First-principles data

When La5As4Te [C2/m] is calculated with r2SCAN+rVV10, the width of hyperbolic range is 0.00 eV and the mean interband ε2 from 800 to 2500 nm is 0.45.
When AlRh4Sc5 [P4/mmm] is calculated with r2SCAN meta-GGA, the width of hyperbolic range is 0.00 eV and the mean interband ε2 from 800 to 2500 nm is 42.
We ran r2SCAN meta-GGA on Mg6Au5Sn [Immm] and found that its width of hyperbolic range is 0.00 eV and its mean interband ε2 from 800 to 2500 nm is 66.
When Pt2Ba4Cl [R-3m] is calculated with r2SCAN+rVV10, the width of hyperbolic range is 0.14 eV and the mean interband ε2 from 800 to 2500 nm is 16.
When Ga4ZnRh3La2 [P-4m2] is calculated with r2SCAN meta-GGA, the width of hyperbolic range is 0.00 eV and the mean interband ε2 from 800 to 2500 nm is 38.
We ran r2SCAN meta-GGA on In2Mg [Cmcm] and found that its width of hyperbolic range is 0.00 eV and its mean interband ε2 from 800 to 2500 nm is 64.
We ran r2SCAN+rVV10 on In4Sb3Se [I-42m] and found that its width of hyperbolic range is 0.00 eV and its mean interband ε2 from 800 to 2500 nm is 4.4.
We ran r2SCAN meta-GGA on InPd2Sr [R-3m] and found that its width of hyperbolic range is 0.11 eV and its mean interband ε2 from 800 to 2500 nm is 7.1.
We ran r2SCAN meta-GGA on PdAl7 [Cmcm] and found that its width of hyperbolic range is 0.00 eV and its mean interband ε2 from 800 to 2500 nm is 124.
When Sn3Pt4ScBa2 [P-4m2] is calculated with r2SCAN meta-GGA, the width of hyperbolic range is 0.00 eV and the mean interband ε2 from 800 to 2500 nm is 33.
We ran r2SCAN meta-GGA on Y3Zn9Sn2 [Immm] and found that its width of hyperbolic range is 0.00 eV and its mean interband ε2 from 800 to 2500 nm is 42.
When GaIn2Te4 [I-42m] is calculated with r2SCAN+rVV10, the width of hyperbolic range is 0.04 eV and the mean interband ε2 from 800 to 2500 nm is 1.5.